First-principles data

Ru at the coincidence interface of Mo(110) with N-terminated WC-type TaN(0001), one solute atom per 1.05 nm², matched at 15:14 surface cells, rotated by 0.4°, TaN strained by 1.4% and -0.7%; RPBE (remark: not checked against measurements; an idealized interface, with no sites tried inside the TaN); solute binding energy at the most stable site relative to a substitutional site in bulk Mo, negative if bound -0.61 eV
Si(100)-(2×1), with one Cl on each dimer atom, C atom (in C4H11N; bonded to 3 H and C; one of 3 alike) of reacted tBuNH2 (bonded to the surface, from which Cl came loose), coverage 0.85 per nm²; r2SCAN+rVV10 (remark: other products may be lower); C–H bond length 1.09 angstrom; r(C-C) 1.52 angstrom; vertical distance above the highest heavy atom of the adsorbate-free surface 1.6 angstrom
TaSi2 (space group P6222), Fe migration by the interstitial mechanism; PBEsol on r2SCAN geometries (remark: not checked against measurements); energy barrier for migration parallel to [001] 2.70 eV; 3D migration barrier 2.80 eV; solution energy at the highest saddle point, relative to bulk Fe 4.13 eV
amorphous Ga-Zn oxide (Ga:Zn = 2:1), O atom (bonded to 3 Ga at 1.86 to 1.94 Å), defect-free, quenched sample 3; HSE06 on r2SCAN geometries (remark: such values missed their lab check; a learned potential made the glass); nuclear quadrupole coupling constant C_Q of ¹⁷O 6.59 MHz
a-In–Ga–Zn–O with cation ratio In:Ga:Zn = 2:3:1, O atom (bonded to 2 In and 2 Zn; 3.28 Å from the defect) at an O vacancy with one H 2.9 Å away (charge -1; as H on metal; the missing O was bonded to 1 In and 2 Ga; the metals nearest to the vacant site are Ga at 1.4 Å, Ga at 1.6 Å, In at 2.2 Å, Ga at 2.8 Å and Ga at 3.5 Å); LAK on r2SCAN geometries (remark: such values missed their lab check; a learned potential made the glass; metals trap two of the electrons, and in HSE06 such forms are almost never as stable as charge +1); nuclear quadrupole coupling constant C_Q of ¹⁷O 2.37 MHz
Cl2 adsorbed at the bare (001) face of monoclinic HfO2, coverage 0.95 per nm², reacted: split into Cl (on Hf) and Cl (on O), 1 Cl-Cl bond opened; HSE06-D3//r2SCAN+rVV10 (remark: not checked against measurements; the surface is metastable, as it has a lower form; other products may be lower); energy change on reactive adsorption of the gas-phase molecule (negative if exothermic) -2.43 eV
α-quartz silica (space group P3_221), K-C pair (K_i–C_O), charge 0, spin 1/2, about C1 symmetry, nucleus: Si with 3 O at 1.61 to 1.62 Å and 1 C at 1.82 Å, 1.82 Å from the atom with the most spin; r2SCAN on HSE06 geometries; local spin population from Voronoi analysis 0.009 electrons
gaseous Ge(NMe2), name: (dimethylamido)germanium; binary-encounter-Bethe (BEB) theory on G0W0 levels//ωB97X-D3(BJ) (remark: not checked against measurements); electron energy E_max at peak ionization cross section 64 eV
tetragonal (P4mm) PbTiO3(001) sandwiched between short-circuited Rh(001) electrodes, 16 cation planes thick, ending in TiO2 below and PbO above, fcc Rh strained to fit the film, abrupt single-domain model, at the top electrode; LDA on r2SCAN+rVV10 geometries (remark: the same calculation in r2SCAN+rVV10 missed its lab check; carriers spilled into the film in r2SCAN+rVV10, so barriers and fields reflect a pinned band edge, not the interface; includes any change in the interface's bonding); electron barrier with polarization pointing away from the electrode minus that with it pointing toward the electrode 0.06 eV
hexagonal TaB2 (tantalum diboride) (space group P6/mmm), O trapped at a vacancy of Ta, O neighboring 2 B, incl. Ta vacancy formation, μ_O from O2(g), μ_Ta from pure Ta; PBEsol on rescaled r2SCAN geometries (remark: not checked against measurements; the real crystal is probably full of vacancies, unlike this ideal one); E_sol (no ZPE) 1.14 eV; ZPE-corrected solution energy (ZPE from r2SCAN) 1.20 eV
hexagonal VN (vanadium nitride) (space group P-6m2), dissolved Ir, rich limits from the elemental reference phases or the onset of spontaneous vacancy formation, neglecting secondary compound phases; RPBE on r2SCAN geometries (remark: the same calculation in r2SCAN missed its lab check); equilibrium activation energy for diffusion by the V vacancy mechanism, relative to its most stable site (V-rich limit) 6.12 eV; equilibrium activation energy for diffusion by the V vacancy mechanism, relative to its most stable site (N-rich limit) 4.18 eV
antiferrodistortive strontium titanate, Ag incorporated on the Ti sublattice (Ag_Ti), charge -1, spin 1, about C1 symmetry, nucleus: Ti with 6 O at 1.88 to 2.05 Å, 3.93 Å from the atom with the most spin, mean of 2 alike; HSE06 (remark: not checked against measurements; some of the distortion may be the host's own); quadrupole coupling constant eQV_zz/h for titanium-47 -21.8 MHz; η 0.21
interstitial O near the interface of HfO2/SiO2 on Si(110), 2.3 Å into the amorphous HfO2 from interface 3, the second interface of SiO2 with HfO2, bonded to 3 Hf + 1 O at charge 0, bonded to 2 Hf at charge -2; HSE06 (remark: one site in one model); net spin moment of the cell at charge 0 0.00 μ_B; distance from the O atom to its nearest bonded neighbour, O, charge state 0 1.463 angstrom; IAO charge of the O atom, charge state 0 -0.45 e
sinoite (disilicon dinitride oxide), Mn incorporated on the Si sublattice (Mn_Si), total spin moment of 3 μB in the 0 charge state and 4 μB in the -1 charge state; HSE06; ΔQ (0/-1) 1.52 amu^½ Å; ΔR_max between charge states 0 and -1 0.15 angstrom
monoclinic scandium aluminum nitride ScAl7N8 (space group Cm), Pd interstitial defect (Pd_i), ordered alloy; DD-RSH-CAM (remark: a lower state may be missing; not converged with the cell's size; less sure for a partly filled d or f shell; a charge may not be stable; this method missed its lab check); (2−/0) level relative to the valence band maximum 5.83 eV; (2−/0) level's depth below the conduction band minimum 0.17 eV
cubic W (tungsten) (space group Pm-3n), P trapped at a vacancy, the lowest of the inequivalent W sites, equilibrium vacancy concentration, 1 bar P2, compound formation suppressed; PBEsol on rescaled r2SCAN geometries (remark: not checked against measurements; beyond the dilute limit, so only a formal value); log10 of the phosphorus solubility (atoms per host atom) at 100 °C 1.9; log10 of the phosphorus solubility (atoms per host atom) at 400 °C -0.6; log10 of the phosphorus solubility (atoms per host atom) at 800 °C -1.7